Calculations on Bi2Sb2Te3 (11-20) (R-3m) (10.9 Å film) with r2SCAN yield a work function of 4.51 eV.
With HSE06, we obtain for Va(V) (q = 0) in VCu5Al2 (Pmmm) (32-atom cell, from the pure elements) (remark: doubtful: it includes the strain energy of another functional's geometry) an E_form of 1.16 eV.